DFT results

## In2Al3P3Sb2 (R3m), with the lattice vectors of Ga2Al3P3Sb2
r2SCAN results
⟨dNN⟩: 2.424 Å
⟨d⟩ from the In site to its 4 NNs: 2.579 Å